Formula  Symmetry  Functional  Result
tetragonal PdCo2Fe4Mn  P4/mmm, no. 123  MACE-MPA-0 (machine-learned potential)  isotropic shear modulus μ (Hill approximation) 64.77 GPa; Young's modulus (Voigt–Reuss–Hill average) 171.9 GPa; maximum zone-centre phonon frequency ω_max of the modelled cell 293.3 1/cm; ΔE relative to the I4/mmm configuration -10.45 meV per atom; Poisson's ratio (Voigt–Reuss–Hill average) 0.328
RuPd2Si4  R-3m  LDA  ΔEf -0.37 eV per atom